First-principles data

zinc-blende BP, interstitial Al (Al_i), charge state +3
functional: HSE
remark: from a small supercell, whose images affect the defect strongly
isotropic on-site force constant of Al: 20.3 eV/Å²

shorted capacitor of wurtzite Al0.67Sc0.33N (0001) on Ti-ended TiN(111) and under Ru(0001), 8 cation planes thick, ordered alloy with zigzag chains of the rarer cation, rock-salt TiN and hcp Ru strained to fit the film, abrupt single-domain model, at the top electrode
functional: LDA on r2SCAN+rVV10 geometries
remark: the same calculation in r2SCAN+rVV10 missed its lab check; the bottom electrode is strained by up to 5.6%; includes any change in the interface's bonding
switching-induced shift of the electron injection barrier (P away from minus toward the electrode): -0.04 eV